Simulation summary

Task: estimate the PBEsol+D3(BJ) result for CdZn₃Te₄ (P-43m, no. 215).
Answer: energy of mixing from ZnTe and CdTe in the F-43m structure 6.092 meV/atom